Calculated properties

* MgFe4Rh5 [P4/mmm, tetragonal]: HSE03 calculated E_gap 0.00 eV
* TaB2 [I41/amd], (100) surface, 7.9 Å film: BEEF-vdW density of states within about 0.2 eV of the Fermi energy 0.265 states/eV per atom
* TiNiAs(001) surface [Pnma, orthorhombic], film 10.6 angstroms in thickness: MS1 (remark: doubtful: it includes the strain energy of another functional's geometry) E_surf 2.03 J/m^2
* CaNi2 [P63/mmc], (10-10) surface, 4.3 Å film: r2SCAN meta-GGA total magnetic moment per atom 0.38 μB/atom
* Cs2NaVI6 [P-3m1, trigonal], neutral I vacancy (Vac_I), 30-atom host supercell: DFT (PBEsol) density of states within about 0.4 eV of the Fermi energy 0.408 states/eV per atom, degree of spin polarisation around EF 99.95 %, cell spin magnetic moment 7 μ_B, max. atomic spin moment ms 2.235 μ_B
* Co2Pt [Pnma, orthorhombic]: HSE06 hybrid DFT (remark: doubtful: it includes the strain energy of another functional's geometry) E_form -0.34 eV per atom
* In4GaBAs6 [P1, triclinic], neutral In vacancy (V_In) (site 2 of 4), 36-atom cell, chemical potentials of the pure elements: DFT-LDA (remark: doubtful: it includes the strain energy of another functional's geometry) defect formation energy 2.90 eV
* Ga7As6Sb [Cm, monoclinic], neutral Sb on the As site (Sb_As) (site 5 of 6), 42-atom cell, chemical potentials of the pure elements: PET-OMat-S (machine-learned potential) defect formation energy 0.51 eV
* Mg2LaPd2(100) surface [I4/mmm, tetragonal], film 10.3 angstroms in thickness: optB88-vdW (remark: doubtful: it includes the strain energy of another functional's geometry) E_surf 1.08 J/m^2
* Ge3SiC [Cm], (010) surface, 3.7 Å film: HSE06 hybrid DFT ionization energy 5.19 eV
* Au3Ag7In2 [P3m1, trigonal], neutral Au on the Ag site (Au_Ag) (site 3 of 7), 48-atom cell, chemical potentials of the pure elements: HSE06 hybrid DFT (remark: doubtful: it includes the strain energy of another functional's geometry) defect formation energy -0.15 eV
* Ca2MgO3 [Immm, orthorhombic]: HSE06 hybrid DFT calculated widest band gap in the vicinity of the Fermi level 5.853 eV, calculated HOMO-LUMO energy gap ΔEHL 5.853 eV
* SrMgIn3 [I-4m2, tetragonal]: r2SCAN meta-GGA density of states within about 0.4 eV of the Fermi energy 0.246 states/eV per atom
* Sm2CN2O2 [P-3m1]: MACE-MPA-0 (machine-learned potential) mean atomic volume 15.1 Å3/atom
* Hf2TiSnS8 [C2/m], sheet, 1 layer: rVV10 ionization energy 6.52 eV
* WMo2Ge6(100) surface [Fmmm, orthorhombic], film 9.3 angstroms in thickness: r2SCAN meta-GGA E_surf 1.83 J/m^2
* MgCdSTe [P3m1, trigonal]: optB86b-vdW calculated widest band gap in the vicinity of the Fermi level 0.449 eV, calculated HOMO-LUMO energy gap ΔEHL 0.449 eV
* Al3B3P4As2 [Cm, monoclinic]: SCAN0 calculated widest band gap in the vicinity of the Fermi level 2.069 eV, calculated HOMO-LUMO energy gap ΔEHL 2.069 eV
* BaZrF6 [Cmme], Cl substituting for F (3-fold site), 1 in 24: HSE06 hybrid DFT calculated widest band gap in the vicinity of the Fermi level 6.915 eV, calculated HOMO-LUMO energy gap ΔEHL 6.915 eV
* Pb3CdSnTe5 [Cm], In substituting for Pb (site 2 of 3), 1 in 9: r2SCAN meta-GGA energy of substitution 0.44 eV
* InGa4AsSb4 [R3m]: DFT-LDA density of states within about 0.4 eV of the Fermi energy 0.060 states/eV per atom
* Ti2HfMoC4(010) surface [C2/m, monoclinic], film 6.2 angstroms in thickness: HSE06 hybrid DFT (remark: doubtful: it includes the strain energy of another functional's geometry) E_surf 3.33 J/m^2
* TlMnAsI6(11-20) surface [P312, trigonal], film 14.6 angstroms in thickness: DFT (PBEsol) ionization energy 5.48 eV
* ScSbSeTe2 [C2/m, monoclinic]: r²SCAN+D3(BJ) a 7.074 Å, lattice parameter b 4.084 Å, lattice parameter c 20.31 Å